When Al4 As1 P1 Sb2 (space group No. 8) (+1.5% [001] uniaxial strain) is calculated with MACE-MPA-0 (machine-learned potential), the energy difference ΔE with respect to the unstrained lattice is 1.393 meV/atom and the uniaxial stress σ (positive in tension) is 1.172 GPa.

When Ge6 Mo1 Zr2 (space group No. 21) is calculated with PBEsol, the bulk modulus is 139 GPa.

When C10H11NTe (space group No. 2) is calculated with HSE06+D3(BJ), the theoretical energy gap is 3.75 eV.

When Ti5Cr3C2N2 (space group C2) is calculated with HSE06 (remark: doubtful), the net magnetization is 0.35 Bohr magnetons per atom.

We ran r2SCAN-L on Hf4 V5 (space group No. 139) (remark: doubtful: it includes the strain energy of another functional's geometry) and found that its heat of formation is 0.11 eV atom⁻¹.

When Ge1 W1 Zr1 (space group No. 129) is calculated with HSE06, the D(E) averaged from about 0.2 eV below to about 0.2 eV above E_F is 0.464 states/eV per atom.

We ran HSE06 on BaCoC2O6 (space group R-3m) (spins alternating (10-11) planes) (remark: doubtful: the cells may be in different spin or electronic states, so their differences needn't come from the stated change) and found that its theoretical energy gap is 4.63 eV.

When Pt3 S3 Se7 Ti2 (space group No. 156) ([11-20]–[1-100] shear strain: +5.4%) is calculated with r2SCAN+D3(BJ), the D(E) averaged from about 0.4 eV below to about 0.4 eV above E_F is 0.222 states/eV per atom, the energy difference ΔE with respect to the unstrained lattice is 10.12 meV/atom and the stress in shear is 2.879 GPa.